First-principles data

With r2SCAN meta-GGA, we obtain for Ga2In6O8Pt (space group Fm-3m) a high-frequency dielectric constant of 6.63, an ionic contribution to the dielectric constant of 8.01, a RI of 2.58, a birefringence Δn of 0.000, a reflectance in the transparent region below the gap of 0.194 and an electronic contribution to the polarizability of 39.3 Å³ per formula unit.
Calculations on SrGa2Sb2O7 (space group R32) with r2SCAN meta-GGA yield a high-frequency dielectric constant of 3.43, a RI of 1.85, a birefringence Δn of 0.148, a reflectance in the transparent region below the gap of 0.089, an electronic contribution to the polarizability of 21.7 Å³ per formula unit and a highest polar LO phonon frequency of 910 1/cm.